Task: estimate the DFT (PBE) result for RuC2 (Pmmn, orthorhombic).
Answer: electronic density of states near the Fermi level (within about 0.4 eV) 0.611 states/eV per atom, frequency of the highest optical mode at Γ in the computed cell 1480 cm⁻¹, directionally averaged bare plasma frequency 4.756 eV and direction-averaged ρλ 8.454 10⁻¹⁶ Ω m²